a-InGaZnO₄ at a low density of 5.24 g/cm³, In atom (bonded to 5 O; 3.97 Å from the defect) at an O vacancy (charge +2; the missing O was bonded to 2 Ga and 1 Zn; nearest metals Zn at 2.3 Å, Ga at 2.5 Å, Ga at 2.7 Å, In at 3.3 Å and Ga at 3.8 Å)
functional: LAK on r2SCAN geometries
remark: such values missed their lab check, which had only other elements; a learned potential made the glass; includes a lasting rearrangement of the glass
quadrupole coupling C_Q of ¹¹⁵In: 157 MHz